Formula & Space group & Method & Result \\
\hline
KPd$_{4}$Tl$_{6}$ & #121 & r2SCAN, intrinsic part, bands filled at 300 K & SHC for spin along the spin-current direction (r2SCAN) 316 ħ/e S/cm; spin Hall conductivity (r2SCAN) 502 ħ/e S/cm \\
BiSb$_{4}$Te$_{7}$ & #164 & r²SCAN & RMS Fermi velocity v$_{F}$,rms 5.30 10⁵ m/s; plasma frequency along the a axis 3.56 eV; ħω_p,b 3.56 eV; ω$_{p}$,c 2.38 eV; in-plane ⟨ω$_{p}$⟩ (r2SCAN) 3.56 eV \\